DFT results

According to BEEF-vdW, CaBi3Fe3TiO12 (R3) (remark: doubtful: it includes the strain energy of another functional's geometry) has an E_form of -1.70 eV atom⁻¹.

According to PBEsol+DMFT, LuMn2Ge2 (I4/mmm) has a maximum dynamically screened moment of a d shell in the paramagnetic state of 2.914 Bohr magnetons and an instantaneous d-shell moment (maximum over sites) of 3.239 Bohr magnetons.

According to DFT (PBEsol), ordered Ba2AuSb0.5P0.5 (P2/m) has a calculated lowest direct band-gap energy E_dir of 0.354 eV.

According to r2SCAN+D3(BJ), InGa4AlN6 (P3) (-0.5% strain applied along the [0001] axis) has an energy relative to the unstrained structure of 0.324 meV atom⁻¹ and a stress along the uniaxial loading direction (positive for tension) of -1.601 GPa.

At the DFT (r2SCAN) level, ScMnPt2 (P4/mmm) (-2.4% isotropic strain within the (001) plane) shows a net spin moment of 0.98 μB per atom.

At the OFR2 level, HfTi2Pt4Sb4 (Ama2) (remark: doubtful: it includes the strain energy of another functional's geometry) shows a total energy with respect to the I-42m-ordered phase of -2.949 meV atom⁻¹.

At the DFT-LDA level, In3Sc2N5 (C2/m) (+2% uniaxial strain along [001]) shows a harmonic mean of the directional hole effective masses of 0.453 m_e.

According to PBEsol+D3(BJ), C4H12F4O2Se2Sn2 (P-1) (at 1.5 GPa) has a harmonic mean of the directional hole effective masses of 1.988 m_e.

At the SevenNet-l3i5 (machine-learned potential) level, MnCr5 (Cmmm) shows an E_form of -0.01 eV atom⁻¹.

At the SOGGA level, Sc2MnRuCo4C2 (I4/mmm) (remark: doubtful: it includes the strain energy of another functional's geometry) shows an E_form of -0.28 eV atom⁻¹.

At the mTASK level, Sc2AsSbO8 (Cmmm) shows a harmonic mean of the directional hole effective masses of 1.874 m_e.

According to non-SCC DFTB (tight binding), keatite (SiO2) (P43212) (+1.5% uniaxial strain along [001], other dimensions held) has an energy relative to the unstrained structure of 0.279 meV atom⁻¹ and a stress along the uniaxial loading direction (positive for tension) of 0.525 GPa.

According to DFT (r2SCAN), Ag3Cd2SbO6 (C2/m) has a ⟨d⟩ from the Sb site to its 6 NNs of 2.002 Å.

At the DFT-LDA level, ordered CsInAs0.75P0.25 (P1) (remark: doubtful: it includes the strain energy of another functional's geometry) shows an E_form of -0.45 eV atom⁻¹.

According to DFT (PBEsol), SmInTeSe (R3m) has an average volume per atom of 30.0 Å³/atom.

At the MACE-MPA-0 (machine-learned potential) level, SrCoMgGa2 (P4/mmm) shows a lowest zone-center optical phonon frequency (negative if imaginary) of 46.00 1/cm.

According to DFT (PBEsol), Y2Si2O7 (P21/m) (+1% biaxial strain in the (010) plane, other dimensions held) has a conduction-band effective mass of 0.47 m_e.

According to DFT (PBEsol), CuNiO2 (C2/m) has a density of electronic states g(E) within roughly 0.4 eV on either side of the Fermi level of 0.530 states/eV per atom and a maximum site-projected spin moment of 0.665 Bohr magnetons.

According to DFT (r2SCAN), PdAu2 (C2/m) (-1.2% strain applied along the [010] axis) (remark: doubtful) has an energy relative to the unstrained structure of 0.454 meV atom⁻¹.

According to WC, AuS (gold monosulfide) (P21/c) has a calculated bandgap of 0.27 eV.

According to DFT (PBEsol), Ir5Au (P4/mmm) has an average volume per atom of 14.6 Å³/atom.

At the DFT (PBEsol) level, Sc5SbTe4 (Immm) (remark: without LO-TO splitting) shows a top zone-centre optical mode of 224 1/cm.

At the DFT (r2SCAN) level, Ti3VB4 (Cm) (ε = +1.5% along [100], all other strain components zero) shows a mean nearest-neighbour (NN) spacing of 2.066 Å, a shortest V nearest-neighbour distance of 2.322 Å and a maximum distance from V to its first-shell neighbors of 2.511 Å.

At the vdW-DF2 level, Sb3N5 (C2/c) (remark: doubtful: the gap is so narrow that the bands may be crossed or inverted) shows a calculated bandgap of 0.04 eV.